We ran RPBE on diffusion of the interstitial Cu along the Σ9 (221)[1-10] symmetric tilt grain boundary in rock-salt TiN (remark: not checked against measurements) and found that its segregation energy referenced to the identical defect in bulk TiN (negative values favor segregation) is -6.01 eV.